According to PET-OMat-S (machine-learned potential), a Mo_V center in NbVP [P31m] (1 in 9) has a substitutional energy of 0.50 eV.

According to HSE06 hybrid DFT, a Ga_Al center in CaCu2AlS4 [I-42m] (1 in 4) (remark: doubtful: it includes the strain energy of another functional's geometry) has a substitutional energy of 1.03 eV.

According to rMS-RPBEl, a film, in (110) orientation, of HfPtNiIn (about 9 Å thick) has a work function φ of 4.06 eV.

According to HSE06+D3(BJ), a sheet of USeO5 [P21/m] (2 layers) has a theoretical direct band gap of 4.210 eV.

According to r2SCAN meta-GGA, a Ga_Ge center in Zr3CuAl3Ge2 [P-62m] (1 in 6) has a substitutional energy of 0.10 eV.

At the r2SCAN meta-GGA level, CrPtNi3 [C2/m] shows an a of 12.95 Å, a b-axis lattice constant of 3.616 Å, a c lattice constant of 5.051 Å, a mass per unit volume of 12.12 g/cm³, an average nearest-neighbor distance ⟨d_NN⟩ of 2.419 Å and a β angle of the conventional unit cell of 101.4 °.

According to HSE06 hybrid DFT, a neutral Va_Ge center (site 2 of 3) in SnGeTe2 [C2] (36-atom cell, from the pure elements) (remark: doubtful: it includes the strain energy of another functional's geometry) has a formation energy of 0.50 eV.

At the TASK level, a neutral Al_Zr center (14-fold site) in Zr6FeAl2 [P-62m] (27-atom cell) shows an average DOS within approximately ±0.4 eV of the Fermi level of 0.831 states/eV per atom.